DFT results

CaB₂Se₄ (space group Cccm), on the lattice of CaB2S4
functional: HSE06 hybrid DFT
calculated E_gap: 1.95 eV

In₂K₂S₃Te (space group C2), +2% biaxial strain in the (010) plane
functional: HSE06 hybrid DFT
calculated E_gap: 2.75 eV

C₂H₆Hg (space group P2₁/c)
functional: DFT-LDA
calculated E_gap: 4.21 eV

Sc-Ni-Ga compound ScNi₃Ga₂ (space group P6₃/mmc), -2% uniaxial strain along [0001]
functional: HSE06 hybrid DFT
calculated E_gap: 0.00 eV

silver zinc indium sulfide Ag₂ZnIn₂S₅ (space group Cm)
functional: TASK
calculated E_gap: 1.33 eV

AgGaSTe (space group P3m1)
functional: DFT-LDA
calculated E_gap: 0.00 eV

yttrium scandium iron oxide Y₅ScFe₂O₂ (space group Amm2), on the lattice of Y5ScGa2O2
functional: HISS
calculated E_gap: 0.00 eV

cobalt tungsten phosphide CoWP₂ (space group P6₃/mmc)
functional: HSE06 hybrid DFT
calculated E_gap: 0.00 eV